According to RPBE//rev-vdW-DF2, the BCl3 adsorbate on Rh(111) (remark: the same calculation in rev-vdW-DF2 missed its lab check) has an adsorption energy (negative if bound) of -0.04 eV and a formation energy (against HCl(g), BH3(g) and H2(g)) of -2.17 eV.

According to RPA@PBEsol//r2SCAN+rVV10, CH4 adsorbed on hydroxylated anatase TiO2(001), with 4.7 terminal OH per nm² (coverage 0.78 per nm², intact) (remark: not checked against measurements; the real surface's reconstruction is left out) has an adsorption energy (negative if bound) of -0.13 eV.

According to RPBE//rev-vdW-DF2, CH3NCH2 adsorbed on the Co/Si termination of CoSi(100) (remark: the same calculation in rev-vdW-DF2 missed its lab check) has an adsorption energy (negative if bound) of -0.90 eV and a formation energy (against CH4(g), NH3(g) and H2(g)) of 2.42 eV.

At the r2SCAN+rVV10//rev-vdW-DF2 level, WI4 on Si-terminated tetragonal WSi2(112) (remark: the same calculation in rev-vdW-DF2 missed its lab check; the surface itself rearranges; some starts fell apart, so it may be short-lived) shows an adsorption energy (negative if bound) of -3.78 eV and a formation energy (against W(s), HI(g) and H2(g)) of -4.23 eV.

According to RPBE, Cl* on clean Au(111) (at an adsorbate coverage of 0.86 per square nanometre) (remark: the same calculation in r2SCAN+rVV10 missed its lab check; the real surface's reconstruction is left out) has an adsorption energy (negative if bound) of -2.11 eV and an adsorption energy (against half a free Cl2 molecule) of -0.81 eV.

At the optB88-vdW//rev-vdW-DF2 level, the CH3CHNCH3 adsorbate on Ru(10-11) (remark: the same calculation in rev-vdW-DF2 missed its lab check) shows an adsorption energy (negative if bound) of -2.15 eV and a formation energy (against CH4(g), NH3(g) and H2(g)) of 1.26 eV.

According to RPBE//rev-vdW-DF2, H2* on Al/Sc-terminated Al3Sc(111) precovered with 10.3 H*/nm² (in-plane cell area 1.16 nm²) (remark: the same calculation in rev-vdW-DF2 missed its lab check on clean surfaces) has an adsorption energy (negative if bound) of 0.07 eV and a change in adsorption energy from the clean surface (positive if weaker) of 0.15 eV.

According to RPA@PBEsol//r2SCAN+rVV10, SiMe3(NMe2) adsorbed on TiN(111), with a full layer of O in the places of the next N (molecular adsorbate, areal density 1.08 nm⁻²) (remark: not checked against measurements; an idealized termination; a bond of the surface opens) has an adsorption energy (negative if bound) of -1.13 eV.

At the rev-vdW-DF2 level, AlH3(N(CH3)3) adsorbed on Al/Ni-terminated NiAl(110) (remark: this method missed its lab check) shows an adsorption energy (negative if bound) of -1.94 eV and a formation energy (against Al(s), CH4(g), NH3(g) and H2(g)) of 0.66 eV.

According to ωB97M-V//r2SCAN+rVV10, hexafluorobutadiene adsorbed on 4H-SiC(0001), with one OH on each top Si atom (molecular adsorbate, areal density 1.02 nm⁻²) (remark: not checked against measurements; an idealized termination) has an adsorption energy (negative if bound) of -0.46 eV.

At the HSE06-D3//r2SCAN+rVV10 level, adsorbed N2 on clean GaN(10-10) (molecular adsorbate, areal density 1.01 nm⁻²) (remark: not checked against measurements) shows an adsorption energy (negative if bound) of -0.27 eV.

According to optB88-vdW//rev-vdW-DF2, Ni(iPr-dad)2 adsorbed on Si-terminated NiSi2(111) (iPr-dad: 1,4-diisopropyl-1,4-diazabutadiene) (remark: the same calculation in rev-vdW-DF2 missed its lab check) has an adsorption energy (negative if bound) of -1.49 eV and a formation energy (against Ni(s), CH4(g), NH3(g) and H2(g)) of 13.91 eV.